{"formula": "HfMn2Ga5", "sg": "#139", "case": "↑↓↑↓ spin stacking of (110) planes", "xc": "BEEF-vdW", "remark": "doubtful: it includes the strain energy of another functional's geometry", "energy relative to the ferromagnetic start [meV per Mn atom]": 147.6}
{"formula": "ordered Cd0.8Zn0.2Se", "sg": "#166", "xc": "SevenNet-l3i5 (machine-learned potential)", "volume [Å³/atom]": 22.9}